Simulation summary

At the r2SCAN+SOC level, Ba2TaN3 (C2/c) shows a valence-band spin splitting of 0.00 meV, a spin-splitting coefficient αVB of 0.00 eV Å, an energy separation of the spin-split conduction bands of 0.00 meV and a spin-splitting coefficient α for conduction electrons of 0.00 eV Å.

According to r²SCAN, AlAg₂Ba₈ (Cm) has a ⟨μ_spin(Al)⟩ including induced moments of 0.08 μ_B.